Relaxed structures from a DFT study of interstitial C near the interface of SiO2 on 4H-SiC(1-100)

They can include metastable forms and reference structures, such as a clean host or a free molecule. Learned potentials proposed many of the starting structures, and made any amorphous part.

A periodic cell (C81H4O69Si112, charge -2), relaxed in HSE06:
266
Lattice="12.3112 0 0 0 10.0772 0 -0.1149 0.7693 25.09" pbc="T T T"
Si 4.477 5.309 0.191
C 1.434 7.218 0.242
C 4.553 7.206 0.223
H 3.009 10.052 0.199
Si 10.646 5.246 0.31
Si 1.419 5.331 0.31
C 10.635 7.143 0.317
C 7.673 7.408 0.393
C 6.027 4.585 1.008
Si 2.979 2.826 1.144
C 9.077 4.553 1.082
Si 3.002 7.79 1.141
Si 12.201 7.806 1.143
Si 6.035 2.699 1.152
Si 9.157 2.734 1.242
Si 12.248 2.718 1.161
C 12.225 4.603 1.16
C 2.974 4.713 1.199
Si 6.08 7.786 1.179
Si 9.186 7.931 1.201
C 3.002 9.663 1.226
C 6.113 9.679 1.242
C 12.2 9.69 1.213
C 9.201 9.794 1.258
Si 1.456 0.237 2.047
C 1.479 2.134 2.044
C 4.493 2.134 2.036
Si 4.545 0.238 2.054
Si 7.628 0.24 2.12
Si 10.716 0.27 2.132
C 7.587 2.128 2.083
C 10.725 2.148 2.1
Si 6.074 5.251 2.843
Si 9.11 5.269 2.845
Si 12.222 5.249 2.927
C 12.224 7.149 2.928
C 2.994 7.175 2.942
C 9.152 7.171 2.945
Si 2.993 5.288 2.951
C 6.06 7.143 2.956
Si 1.464 2.748 3.818
Si 4.523 2.748 3.806
Si 7.609 2.751 3.825
Si 10.701 2.764 3.839
C 1.454 4.637 3.843
C 4.542 4.634 3.801
C 7.601 4.637 3.79
C 10.665 4.647 3.801
Si 1.451 7.784 3.816
Si 4.535 7.782 3.826
Si 7.614 7.769 3.822
Si 10.693 7.772 3.826
C 1.454 9.675 3.835
C 4.542 9.674 3.84
C 7.628 9.662 3.876
C 10.704 9.665 3.878
Si 2.999 0.219 4.709
Si 6.081 0.221 4.716
Si 9.166 0.221 4.739
Si 12.24 0.224 4.732
C 2.994 2.116 4.711
C 6.069 2.116 4.697
C 9.16 2.119 4.72
C 12.238 2.123 4.722
Si 1.458 5.259 5.608
Si 4.547 5.257 5.574
Si 7.619 5.261 5.568
Si 10.689 5.264 5.576
C 1.463 7.154 5.611
C 4.541 7.152 5.609
C 7.63 7.15 5.605
C 10.706 7.153 5.611
Si 2.999 2.734 6.47
Si 6.085 2.733 6.454
Si 9.17 2.736 6.485
Si 12.236 2.739 6.483
C 3.009 4.624 6.492
C 6.082 4.621 6.459
C 9.164 4.625 6.475
C 12.222 4.628 6.494
Si 3.008 7.769 6.492
Si 6.092 7.771 6.475
Si 9.171 7.773 6.488
Si 12.239 7.771 6.5
C 3.003 9.659 6.493
C 6.092 9.66 6.491
C 9.179 9.662 6.513
C 12.245 9.66 6.509
C 4.548 2.103 7.326
C 1.455 2.106 7.363
C 7.626 2.105 7.35
C 10.712 2.114 7.398
Si 1.468 10.288 7.381
Si 4.55 10.284 7.354
Si 7.636 10.289 7.368
Si 10.717 10.293 7.398
Si 6.091 5.246 8.222
Si 9.177 5.25 8.249
C 6.112 7.137 8.246
Si 3.019 5.244 8.274
Si 12.227 5.248 8.272
C 3.023 7.138 8.28
C 9.183 7.143 8.267
C 12.243 7.14 8.289
Si 1.454 2.715 9.125
Si 4.56 2.723 9.073
Si 7.633 2.726 9.111
C 1.456 4.606 9.144
C 7.626 4.613 9.086
Si 4.591 7.749 9.139
Si 7.647 7.766 9.142
C 4.566 9.634 9.121
C 7.654 9.652 9.142
Si 10.722 2.73 9.18
C 4.578 4.612 9.159
C 10.696 4.622 9.205
Si 1.48 7.759 9.158
Si 10.704 7.766 9.178
C 1.472 9.646 9.161
C 10.733 9.656 9.181
C 3.021 2.062 9.909
C 6.079 2.084 9.947
C 9.167 2.094 10.012
Si 3.033 10.242 10.007
Si 6.103 10.278 9.985
Si 9.192 10.289 10.041
C -0.043 2.109 10.11
Si -0.044 10.281 10.093
Si 7.628 5.245 10.83
Si 1.46 5.244 10.909
C 1.494 7.135 10.936
C 4.646 7.123 10.923
C 7.661 7.144 10.921
Si 4.627 5.229 10.966
Si 10.696 5.265 11.008
C 10.693 7.16 10.981
Si 3.013 2.706 11.607
Si 6.047 2.682 11.697
C 3.014 4.596 11.731
C 6.123 9.686 11.749
Si 9.189 2.689 11.781
C 6.189 4.555 11.839
C 9.1 4.569 11.769
Si 3.093 7.706 11.767
Si -0.054 7.763 11.813
Si 6.16 7.813 11.82
Si 9.159 7.829 11.849
C 3.061 9.577 11.786
C 9.209 9.705 11.829
Si -0.033 2.752 11.923
C 12.247 4.649 11.912
C -0.023 9.629 11.895
C 4.496 2.1 12.577
C 7.584 2.121 12.619
Si 4.579 10.287 12.639
C 1.599 2.051 12.663
C 10.714 2.088 12.71
Si 1.573 10.216 12.717
Si 7.635 10.33 12.662
Si 10.756 10.29 12.793
O 8.678 4.94 13.122
O 3.27 6.936 13.219
O 12.19 7.084 13.305
Si 2.98 5.345 13.435
O 6.383 7.503 13.441
Si 7.138 4.446 13.499
O 8.971 7.56 13.469
Si 0.067 5.491 13.601
H 10.644 2.479 13.733
O 2.11 2.542 13.936
O 7.295 2.834 13.854
H 4.63 9.835 14.042
Si 3.753 2.786 14.119
O 1.555 5.265 14.166
O 1.816 9.698 14.239
O 7.606 9.71 14.17
O 3.988 4.41 14.302
Si 7.665 8.081 14.316
O 10.863 9.811 14.354
O 11.411 4.999 14.787
O 6.62 5.115 14.827
O 4.215 2.077 15.462
Si 1.865 8.963 15.695
O 2.881 7.693 15.81
O 7.713 7.76 15.887
O 0.33 8.485 15.915
Si 11.26 9.336 15.865
Si 11.404 4.593 16.359
Si 6.176 5.125 16.381
O 11.083 3.01 16.451
O 5.171 6.384 16.485
O 10.068 8.499 16.511
O 11.541 0.532 16.792
O 2.372 10.04 16.799
Si 4.261 2.799 16.915
O 5.548 3.743 16.931
Si 4.096 7.502 16.904
O 3.027 3.821 17.105
O 0.525 4.844 17.103
O 10.218 5.386 17.068
O 4.726 9.012 17.073
O 7.543 5.16 17.177
Si 8.618 8.246 17.191
Si 11.774 1.946 17.463
O 1.021 2.339 17.624
Si 1.593 3.841 17.826
Si 3.695 10.093 17.77
O 4.259 1.534 17.915
O 7.988 9.57 17.869
Si 8.886 5.432 17.988
O 8.751 7.039 18.288
O 3.457 7.093 18.321
O 11.18 2.054 18.939
O 9.002 4.247 19.083
O 3.36 9.548 19.244
O 1.839 4.205 19.369
Si 8.172 10.067 19.449
O 8.042 1.658 19.601
O 9.748 9.667 19.631
Si 3.66 7.985 19.695
O 12.128 8.242 20.095
Si 8.63 3.084 20.205
O 5.134 7.813 20.208
O 7.106 9.259 20.324
Si 11.353 2.061 20.556
O 2.406 7.543 20.617
Si 10.898 9.192 20.679
Si 1.238 4.308 20.871
O 0.215 3.066 21.044
O 0.537 5.765 20.989
Si 0.851 7.37 21.011
O 9.955 2.68 21.052
O 11.611 10.632 21.077
O 7.715 3.892 21.254
O 6.789 6.332 21.256
Si 6.474 7.99 21.337
O 10.187 8.327 21.765
O 2.441 4.117 21.972
Si 7.725 5.309 22.089
O 9.15 6.063 22.34
O 7.771 8.317 22.425
O 0.68 7.924 22.521
O 5.343 8.185 22.561
Si 9.183 7.658 22.933
O 2.91 9.062 23.218
Si 2.71 4.528 23.511
O 7.22 4.816 23.588
Si 1.372 8.829 23.643
Si 4.463 8.892 23.64
O 0.713 10.333 23.709
O 4.035 5.454 23.779
O 4.998 10.444 23.76
O 10.458 0.922 23.908
O 1.414 5.429 23.917
O 7.636 0.882 23.951
H 10.679 5.593 24.002
O 10.415 8.254 24.029
C 7.931 7.313 24.501
Si 6.151 1.079 24.613
Si 11.939 1.079 24.58
Si 9.054 1.25 24.647
O 2.823 3.29 24.598
O 5.883 2.678 24.803
O 12.18 2.698 24.789
O 9.064 2.866 24.837
Si 7.417 5.667 24.968

A periodic cell (C80H4O69Si112), relaxed in r2SCAN:
265
Lattice="12.3112 0 0 0 10.0772 0 -0.1149 0.7693 25.09" pbc="T T T"
C 10.636 7.021 0.091
Si 7.589 5.177 0.24
Si 4.505 5.289 0.196
C 1.459 7.175 0.224
C 4.577 7.202 0.165
H 3.007 10.034 0.171
Si 10.711 5.127 0.282
Si 1.457 5.284 0.297
C 7.613 7.09 0.308
Si 12.183 7.742 1.049
Si 12.256 2.665 1.14
Si 2.995 2.785 1.126
C 6.038 4.584 1.085
C 9.132 4.561 1.134
Si 3.014 7.77 1.128
Si 9.176 7.767 1.106
Si 6.047 2.705 1.161
Si 9.157 2.713 1.224
C 12.261 4.561 1.155
C 3.003 4.68 1.188
Si 6.073 7.789 1.161
C 3.001 9.639 1.196
C 12.177 9.628 1.161
C 6.117 9.672 1.176
C 9.151 9.664 1.157
Si 1.446 0.193 2.026
Si 4.544 0.217 2.037
C 1.482 2.093 2.02
C 4.506 2.111 2.029
Si 7.629 0.199 2.087
Si 10.68 0.195 2.078
C 7.602 2.097 2.063
C 10.713 2.091 2.067
Si 6.065 5.228 2.902
Si 9.152 5.229 2.908
Si 12.239 5.216 2.926
Si 3.004 5.259 2.95
C 3.009 7.147 2.917
C 6.076 7.126 2.919
C 9.164 7.128 2.889
C 12.216 7.115 2.863
Si 1.469 2.716 3.81
Si 4.527 2.719 3.813
Si 7.618 2.717 3.827
Si 10.707 2.714 3.829
C 1.466 4.608 3.833
C 4.54 4.608 3.819
C 7.614 4.608 3.802
C 10.693 4.602 3.81
Si 7.628 7.749 3.804
Si 10.7 7.744 3.799
Si 1.451 7.756 3.786
Si 4.542 7.763 3.816
C 1.452 9.643 3.809
C 7.631 9.636 3.845
C 10.694 9.632 3.839
C 4.548 9.651 3.816
Si 2.998 0.194 4.699
Si 6.086 0.197 4.71
Si 9.168 0.192 4.73
Si 12.237 0.193 4.715
C 2.996 2.09 4.704
C 6.077 2.092 4.693
C 9.166 2.09 4.715
C 12.243 2.091 4.71
Si 1.465 5.236 5.609
Si 4.549 5.237 5.594
Si 7.629 5.236 5.587
Si 10.704 5.235 5.589
C 1.464 7.131 5.585
C 4.552 7.133 5.593
C 7.64 7.129 5.585
C 10.708 7.127 5.585
Si 3.002 2.714 6.476
Si 6.091 2.714 6.462
Si 9.177 2.715 6.492
Si 12.24 2.716 6.484
C 3.012 4.605 6.498
C 6.088 4.603 6.467
C 9.174 4.605 6.482
C 12.233 4.606 6.496
Si 3.012 7.751 6.483
Si 6.101 7.754 6.475
Si 9.177 7.753 6.486
Si 12.24 7.752 6.49
C 3.005 9.64 6.481
C 6.098 9.641 6.483
C 9.18 9.641 6.503
C 12.243 9.64 6.493
C 4.552 2.087 7.328
C 1.458 2.088 7.364
C 7.632 2.089 7.356
C 10.717 2.097 7.4
Si 1.468 10.271 7.377
Si 4.553 10.268 7.355
Si 7.64 10.272 7.375
Si 10.718 10.275 7.399
Si 6.096 5.233 8.237
C 6.12 7.126 8.248
Si 3.022 5.232 8.285
Si 9.183 5.237 8.265
Si 12.233 5.234 8.281
C 3.028 7.126 8.273
C 9.185 7.13 8.269
C 12.243 7.128 8.282
Si 1.456 2.706 9.134
Si 4.564 2.713 9.083
Si 7.638 2.715 9.125
C 7.63 4.604 9.101
Si 4.597 7.741 9.147
C 4.569 9.625 9.125
Si 10.725 2.721 9.192
C 1.46 4.596 9.154
C 4.581 4.603 9.169
C 10.703 4.613 9.213
Si 1.482 7.751 9.156
Si 7.651 7.756 9.161
Si 10.705 7.757 9.189
C 1.472 9.638 9.159
C 7.655 9.641 9.15
C 10.731 9.646 9.182
C 3.023 2.055 9.917
C 6.084 2.078 9.961
C 9.171 2.085 10.026
Si 3.033 10.235 10.012
Si 6.104 10.27 10.001
C -0.041 2.106 10.121
Si -0.047 10.279 10.095
Si 9.193 10.279 10.055
Si 7.63 5.243 10.849
Si 1.463 5.242 10.923
C 1.497 7.133 10.935
C 4.65 7.123 10.938
Si 4.63 5.229 10.984
Si 10.703 5.265 11.022
C 7.663 7.141 10.954
C 10.693 7.159 11.003
Si 3.016 2.707 11.615
Si 6.05 2.686 11.713
C 3.016 4.595 11.746
Si 9.194 2.69 11.798
C 9.109 4.566 11.772
Si 3.091 7.705 11.776
Si -0.047 7.771 11.819
C 3.055 9.575 11.797
C 6.122 9.682 11.772
C 9.204 9.7 11.85
Si -0.033 2.76 11.944
C 6.192 4.56 11.864
C 12.248 4.656 11.938
Si 6.162 7.81 11.861
Si 9.158 7.823 11.897
C -0.032 9.634 11.897
C 4.5 2.096 12.581
C 7.587 2.126 12.631
C 1.6 2.058 12.665
C 10.715 2.09 12.732
Si 1.559 10.23 12.705
Si 4.574 10.284 12.654
Si 7.632 10.339 12.682
Si 10.748 10.292 12.807
O 8.694 4.956 13.143
O 3.266 6.931 13.23
O 12.228 7.11 13.322
Si 7.154 4.457 13.524
Si 2.983 5.338 13.453
O 6.386 7.526 13.502
O 8.966 7.582 13.538
Si 0.074 5.513 13.624
H 10.64 2.486 13.755
O 7.299 2.845 13.886
O 2.125 2.53 13.965
Si 3.773 2.78 14.121
H 4.607 9.83 14.059
O 1.558 5.25 14.201
O 1.746 9.744 14.242
O 7.603 9.753 14.207
O 4.013 4.41 14.315
Si 7.663 8.127 14.385
O 10.828 9.802 14.375
O 11.388 5.094 14.822
O 6.694 5.135 14.881
O 4.269 2.069 15.46
O 2.858 7.747 15.718
Si 1.813 8.997 15.674
Si 11.251 9.393 15.892
O 7.707 7.904 15.999
O 0.293 8.494 15.954
Si 11.38 4.686 16.387
Si 6.167 5.16 16.404
O 11.07 3.099 16.475
O 5.143 6.415 16.454
O 10.056 8.653 16.66
O 11.615 0.621 16.754
Si 4.053 7.534 16.806
O 2.33 10.069 16.794
Si 4.253 2.826 16.89
O 2.989 3.829 16.991
O 5.533 3.783 16.967
O 0.506 4.936 17.135
O 10.18 5.453 17.128
O 4.698 9.033 17.059
O 7.479 5.265 17.296
Si 8.608 8.367 17.318
Si 11.753 2.022 17.47
Si 3.666 10.136 17.731
O 0.975 2.442 17.766
Si 1.611 3.936 17.806
O 4.223 1.572 17.921
Si 8.855 5.524 18.053
O 3.314 7.111 18.191
O 8.046 9.674 18.15
O 8.737 7.131 18.393
O 11.048 2.05 18.921
O 8.964 4.359 19.194
O 3.352 9.562 19.219
O 2.013 4.37 19.31
Si 3.539 7.974 19.546
Si 8.178 10.199 19.718
O 8.075 1.791 19.952
O 5.07 7.686 19.981
O 9.653 9.64 20.129
O 12.062 8.245 20.23
Si 8.726 3.288 20.422
Si 11.43 2.174 20.497
O 2.389 7.542 20.577
O 7.051 9.381 20.592
Si 1.371 4.361 20.793
O 0.367 3.108 20.868
Si 11.039 9.345 20.896
O 11.786 0.696 21.038
O 0.54 5.748 20.957
Si 0.855 7.334 21.035
O 10.112 2.848 21.142
Si 6.199 8.066 21.083
O 7.136 6.763 21.341
O 8.025 4.272 21.548
O 2.536 4.158 21.928
Si 7.967 5.736 22.289
O 5.314 8.292 22.41
O 10.723 8.759 22.356
O 9.386 6.512 22.644
O 0.764 7.785 22.578
O 2.921 9.062 23.162
Si 9.873 7.897 23.38
Si 2.762 4.504 23.493
O 8.549 8.902 23.473
Si 1.411 8.788 23.648
Si 4.465 8.932 23.603
O 0.686 10.262 23.664
O 4.973 10.486 23.71
O 4.094 5.431 23.775
O 7.322 5.497 23.764
O 10.447 0.884 23.874
O 7.574 1.055 23.861
O 1.449 5.386 23.898
O 7.326 8.331 24.041
H 10.705 5.241 24.06
Si 11.937 1.046 24.545
Si 6.112 1.151 24.57
Si 9.019 1.232 24.582
O 2.855 3.256 24.569
O 12.194 2.66 24.75
O 5.851 2.753 24.773
O 9.083 2.856 24.814
